We ran r²SCAN on K2Be(C2O4)2 [Pnma, #62] and found that its minimum C–O interatomic distance is 1.22 Å, its minimum Be–O interatomic distance is 1.62 Å and its minimum K–O interatomic distance is 2.73 Å. We ran r²SCAN on TiMn2C [P4/nmm] and found that its absorption cross section per unit volume of a small sphere in water from 400 to 700 nm is 12 μm²/μm³ and its absorption cross section per unit volume of a small sphere in water from 700 to 1350 nm is 5.5 μm²/μm³. When copper beryllium gallium selenide (CuBe2GaSe4) [I-42m, #121] is calculated with HSE06, the calculated band gap is 2.78 eV. We ran r²SCAN on Sr4CaFe2O6S2 [P-4m2] and found that its effective mass of electrons in the (001) plane is 10 m_e.